gaseous TaCl2(OH), name: dichloro(hydroxo)tantalum by ωB97M-V//ωB97X-D3(BJ) (remark: a ground state's spin is unsure; spin-contaminated) → anion energy change on relaxation from the neutral geometry (with rearrangement) -0.29 eV